Computed values

Task: estimate the PBEsol on HSE06 geometries result for the rhenium interstitial (Re(i)) in Si (charge -1, spin 1, about Td symmetry, nucleus: Si with 4 Si at 2.36 Å, 6.08 Å from the atom with the most spin, mean of 24 alike) (remark: sensitive to the k-mesh; the isotropic part lacks core polarization).
Answer: isotropic hyperfine constant a(²⁹Si) -6.99 MHz and b(²⁹Si) (A∥ = a + 2b) -0.32 MHz